Crystal  Symmetry  Functional  Result
Ge3As4  P-43m  r2SCAN meta-GGA  electronic part of the relative permittivity (εel) 16.7; phonon contribution to the static permittivity 1.18; RI 4.09; birefringence 0.000; normal-incidence reflectivity from ε∞ 0.369; electronic polarizability volume 32.7 Å³ per formula unit
CaIn2Te4  Cccm  HSE06 hybrid DFT  electronic part of the relative permittivity (εel) 8.64; RI 2.94; birefringence 0.531; normal-incidence reflectivity from ε∞ 0.242; electronic polarizability volume 40.7 Å³ per formula unit